We ran r2SCAN on IrNiP in #62 and found that its volume per atom is 12.7 Å³/atom.

We ran G0W0 with spin-orbit coupling on In2TeO6 in P321 and found that its calculated VBM–CBM gap is 3.61 eV.